Simulation summary

- ZrSnO4 in I-4m2, +2.4% biaxial strain in the (001) plane: HSE06 theoretical smallest direct gap 5.080 eV
- CaScLi2Ga2 in P-3m1, +4.5% biaxial strain in the (0001) plane: r2SCAN strain component in the direction normal to (0001) -2.014 %